| Compound | Space group | System | Method | Remark | Result |
|---|---|---|---|---|---|
| LaPd2As2 | I4/mmm | +2% biaxial strain in the (001) plane, other dimensions held | PET-OMAD-S (machine-learned potential) | - | strain energy 10.66 meV/atom; half-trace of the in-plane stress tensor (compression negative) 4.327 GPa |
| ordered Hf0.25Zr0.75O2 | P-4m2, no. 115 | ε_biax = +1.5% in the (001) plane, all other strains zero | SevenNet-0 (machine-learned potential) | - | strain energy 8.645 meV/atom; half-trace of the in-plane stress tensor (compression negative) 7.764 GPa |
| Zr2Rh2BiSb | R3m | +1% uniaxial strain along [0001] | PBE | - | strain energy 0.940 meV/atom; uniaxial tensile stress (negative in compression) 1.450 GPa |
| TiO2-II | Pbcn | +1% biaxial strain in the (010) plane | PBE | - | strain energy 2.293 meV/atom; half-trace of the in-plane stress tensor (compression negative) 3.536 GPa |
| Sn2GeSeTe2 | P-3m1, no. 164 | +1.6% equibiaxial strain in (0001) | PBE | doubtful | strain energy 2.502 meV/atom |
| Ni2FeMo | Pmmm, no. 47 | ε_biax = +3% in the (001) plane, all other strains zero | PBEsol | doubtful | strain energy 33.41 meV/atom |
| ordered Sn0.5Si0.5O2 | P2, no. 3 | -3% strain applied along the [010] axis | PET-OMAD-S+D3(BJ) (machine-learned potential) | - | strain energy 0.819 meV/atom; uniaxial tensile stress (negative in compression) -0.671 GPa |
| ordered ZnSi0.5Ge0.5N2 | Pc, no. 7 | ε_biax = +2% in the (001) plane, all other strains zero | PBEsol | doubtful | strain energy 11.83 meV/atom |
| TiN | - | -1.5% equibiaxial strain in (110) | MACE-MPA-0 (machine-learned potential) | - | strain energy 6.958 meV/atom; half-trace of the in-plane stress tensor (compression negative) -8.020 GPa |
| NiNaKF4 | Fmm2, no. 42 | ε_biax = +2% in the (110) plane, all other strains zero | PET-OMat-S+D3(BJ) (machine-learned potential) | - | strain energy 4.236 meV/atom; half-trace of the in-plane stress tensor (compression negative) 2.243 GPa |
| fluorite-type CoSi2 | - | +1% equibiaxial strain in (001) | MACE-MPA-0 (machine-learned potential) | - | strain energy 1.370 meV/atom; half-trace of the in-plane stress tensor (compression negative) 1.668 GPa |
| K2MgHfO4 | C2/m | +1% uniaxial strain along [001] | PBE | - | strain energy 0.609 meV/atom; uniaxial tensile stress (negative in compression) 1.371 GPa |